Al2O3 on 4H-SiC(0001), O atom (bonded to 3 Al at 1.77 to 1.83 Å; 4.8 Å into the amorphous Al2O3 from the interface at the C face (000-1) of 4H-SiC) in a stack by HSE06 ΔSCF (remark: atoms' shifts narrowly missed their lab check; one small model of the interface) → core-level O 1s binding-energy shift (relative to the mean line inside the amorphous Al2O3) 0.66 eV
low-density amorphous structure of InGaZnO₄ at 5.24 grams per cubic centimetre, Zn atom (bonded to 4 O; 2.96 Å from the defect) at interstitial H (charge -1; as H on metal; nearest metals Ga at 1.5 Å, Ga at 2.8 Å, Zn at 3.0 Å, Ga at 3.1 Å and Zn at 3.7 Å) by HSE06 on r2SCAN geometries (remark: such values missed their lab check; a learned potential made the glass; usually not the lowest form at this charge) → quadrupole coupling C_Q of ⁶⁷Zn 32.8 MHz